r²SCAN ΔSCF on r²SCAN+rVV10 geometries predicts that a surface Al atom (bonded to 3 N and F; 1.9 Å below the adsorbate-free surface's top heavy atom; one of 2 alike) beside reacted SiCl4 (split into Cl3Si (on F) and Cl (on Al)) on AlN(0001) slab with three F adatoms per four first-layer Al atoms (1.00 nm⁻² coverage) (remark: its lab check passed, but had no case like this; the slab has an unscreened polarization field; other products may be lower) has a final-state (screening) part of the Al 2p3/2 shift (relative to the substrate's own line) of 0.23 eV.